Computed values

[r²SCAN+rVV10] LaYNBr3 in C2/m: n(La 5d) per atom summed over filled states = 1.5, barycentre of the filled part of the La 5d band referenced to the valence band edge Ev = -2.30 eV, n(La 4f) per atom summed over filled states = 0.2, barycentre of the filled part of the La 4f band referenced to the valence band edge Ev = -1.28 eV, n(Y 4d) per atom summed over filled states = 1.6, barycentre of the filled part of the Y 4d band referenced to the valence band edge Ev = -2.24 eV
[r2SCAN] NiAl2 in #139: Ni 3d partial density of states at the Fermi level per eV per Ni atom = 0.35, Al 3p partial density of states at the Fermi level per eV per Al atom = 0.31
[r²SCAN+U] Cs2ZnV3F12 in R-3m: n(Cs 5p) per atom summed over filled states = 6.0, centroid of the occupied Cs 5p PDOS (EF = 0) = -9.26 eV, n(Zn 3d) per atom summed over filled states = 10, centroid of the occupied Zn 3d PDOS (EF = 0) = -6.29 eV, n(V 3d) per atom summed over filled states = 3.1, centroid of the occupied V 3d PDOS (EF = 0) = -2.82 eV
[r2SCAN] V2Co3Ni3 in #47: Re(ε) at 633 nm = -6.6, imaginary part of the dielectric constant at a wavelength of 633 nm = 49
[r2SCAN] Sc2VInN in #123: volume = 16.4 A^3/atom
[r2SCAN] SrPt3 in R-3m (remark: metallic, and in good metals electrons carry most of the heat): Pugh ratio (K/G) = 2.41, longitudinal wave speed cL = 4.01 km s⁻¹, shear sound velocity = 2.07 km s⁻¹, vm = 2.32 km s⁻¹, θD = 258 K, glass limit of κ_lat = 0.63 W m-1 K-1
[r2SCAN] MnRh3H4 in #221: minimum manganese–hydrogen bond distance d_min = 2.01 Å, minimum rhodium–hydrogen bond distance d_min = 2.01 Å
[r²SCAN shifted to the HSE06 gap] Cu2AlBS4 in I-4: zero-frequency electronic refractive index = 2.51, electronic dielectric constant = 6.30, n(589 nm) = 2.63, long-wavelength Δn = 0.023, birefringence Δn at 589 nm = 0.027, νd = 16
[r2SCAN] Ca5AuGa4 in #123: average atomic basin volume of calcium from Bader analysis = 14.6 Å^3, average atomic basin volume of gold from Bader analysis = 34.5 Å^3, average atomic basin volume of gallium from Bader analysis = 33.4 Å^3
[r2SCAN] Li3Mn2ZrSe6 in C2/m: E_form = -1.25 eV/atom
[r2SCAN] In5Ga2 in #2: average atomic basin volume of indium from Bader analysis = 26.5 Å^3, average atomic basin volume of gallium from Bader analysis = 21.5 Å^3
[r²SCAN+rVV10] SrSnOTe in #57: electron density-of-states effective mass = 0.59 m_0, conduction band effective density of states Nc at 300 K = 1.1e+19 cm⁻³, energy offset of the second conduction band from the first = 0.67 eV, hole mass = 2.2 m_0, mh* (DOS) = 3.5 m_0, Nv at 300 K = 1.6e+20 cm⁻³
[r²SCAN+U] NaMgCrCl6 in #163: E_above_hull = 0.0 meV/atom, ρ = 2.50 g/cm3
[r2SCAN] Ba2Pt4In3 in Cmce: volume = 22.9 A^3/atom
[r2SCAN] NiP in #36: DOS at EF = 0.37 per eV per atom
[r²SCAN + spin-orbit coupling] TlCdZrF7 in #63: spin splitting ΔEVB = 0.00 meV, VB spin-splitting coefficient α = 0.00 eV Å, conduction-band spin splitting = 0.00 meV, k-linear conduction-band spin-splitting coefficient = 0.00 eV Å
[r2SCAN] Ce2PdSi3 in #191: free-carrier plasma frequency = 1.78 eV, square root of the mean-square Fermi velocity = 2.12 ×10⁵ m/s, bulk resistivity × electron mean free path = 39.7 ×10⁻¹⁶ Ω m², ωp,min = 1.59 eV, largest principal plasma frequency = 1.87 eV, product of bulk resistivity and mean free path (ρ0λ) along the optimal axis = 36.7 ×10⁻¹⁶ Ω m²
[r2SCAN] PaSiB in P-6m2: Pa 6d partial density of states at the Fermi level per eV per Pa atom = 0.20, Pa 5f partial density of states at the Fermi level per eV per Pa atom = 0.90, Si 3p partial density of states at the Fermi level per eV per Si atom = 0.045, B 2p partial density of states at the Fermi level per eV per B atom = 0.075
[r²SCAN+rVV10] Ag3IrI2Cl6 in #12: iodine electric field gradient (Vzz) = -43.2 ×10²¹ V/m², (Vxx − Vyy)/Vzz at the I site = 0.59, absolute value of eQV_zz/h at the iodine nucleus = 718 MHz, highest-frequency I NQR line = 203 MHz
[r2SCAN] CaMgPt2Al2 in P-3m1: volume = 18.9 A^3/atom
[r2SCAN] LaRhP in I41md: Im ε_inter at ħω = 3 eV = 10, Im ε_inter at ħω = 5 eV = 8.6
[r²SCAN+U] PbGaNpCl6 in #163: valence band edge splitting ΔEv between spin channels = 1.04 eV, conduction band edge splitting ΔEc between spin channels = 0.35 eV
[r2SCAN] BaZn2GaAl in #107: Re(ε) at 633 nm = 2.1, imaginary part of the dielectric constant at a wavelength of 633 nm = 21
[r2SCAN] LaIrPt in #187: R(450 nm) = 56 %, R(550 nm) = 56 %, R(633 nm) = 58 %, R(650 nm) = 58 %